DFT results

YSc3InN5 [R3m] was studied in PBEsol, where its hole effective mass (harmonic mean over directions) equals 0.396 m₀.
Within LDA, Hf3SSe5 [R3] (+0.5% biaxial strain in the (0001) plane) is found to have a hole effective mass (harmonic mean over directions) of 0.541 m₀.
Within r2SCAN, SnGeO$_2$ [Cmc2$_1$] is found to have a hole effective mass (harmonic mean over directions) of 0.954 m₀.
Within PBEsol, MgGe$_2$O$_5$ [Cmcm] (pressurized to 5 GPa) (remark: doubtful) is found to have a hole effective mass (harmonic mean over directions) of 2.132 m₀.
BiAsSe$_2$Te [R3m] was studied in PBE+D3(BJ), where its hole effective mass (harmonic mean over directions) equals 0.161 m₀, its G$_{VRH}$ equals 27.09 GPa, its Young's modulus (Voigt–Reuss–Hill average) equals 67.07 GPa, its C11 equals 91.20 GPa and its C12 equals 26.63 GPa.
SrCaTi$_2$O$_6$ [Cmcm] was studied in PBE (remark: doubtful), where its hole effective mass (harmonic mean over directions) equals 1.669 m₀.
SiAs$_2$O$_7$ [P6$_3$/m] was studied in PBE, where its hole effective mass (harmonic mean over directions) equals 2.816 m₀.
Cd$_2$SnGeO$_6$ [R3] was studied in PBE (remark: doubtful), where its hole effective mass (harmonic mean over directions) equals 2.653 m₀.
CsYHgSe$_3$ [Cmcm] was studied in r2SCAN, where its hole effective mass (harmonic mean over directions) equals 0.492 m₀.
Within rSCAN, CaH2O2 [P-3m1] (-1.5% biaxial strain in the (0001) plane) is found to have a hole effective mass (harmonic mean over directions) of 1.295 m₀.
Within PBEsol, NaTlZn$_2$F$_6$ [Pmm2] (remark: doubtful) is found to have a hole effective mass (harmonic mean over directions) of 1.528 m₀.
Within PBEsol, α-lithium gallium oxide (remark: doubtful) is found to have a hole effective mass (harmonic mean over directions) of 1.510 m₀.